## w-aluminium nitride, Al-site Os (OsAl), charge -2, spin 3/2, about C3v symmetry, nucleus: N with 4 Al at 1.87 to 1.91 Å, 3.51 Å from the atom with the most spin, mean of 6 alike
DFT-HSE06 results
¹⁴N isotropic hyperfine coupling constant: 1.54 MHz
¹⁴N anisotropic hyperfine constant b (A∥ = a + 2b): 0.29 MHz
CQ(¹⁴N): -0.09 MHz
atomic spin population (Voronoi partitioning): 0.020 electrons
s-orbital spin population in the atom's PAW sphere: 0.002 electrons
spin-up minus spin-down p occupation in the atom's PAW sphere: 0.008 electrons

## wurtzite gallium mononitride (P63mc, #186), Ga-site Os (OsGa), charge +3, spin 1, about C3v symmetry, nucleus: N with 1 Os at 1.86 Å and 3 Ga at 2.07 to 2.09 Å, 1.86 Å from the atom with the most spin, mean of 3 alike
r2SCAN on HSE06 geometries results
remark: in a test radical the isotropic part was over 25% off the all-electron value
¹⁴N isotropic hyperfine coupling constant: 3.43 MHz
¹⁴N anisotropic hyperfine constant b (A∥ = a + 2b): -1.89 MHz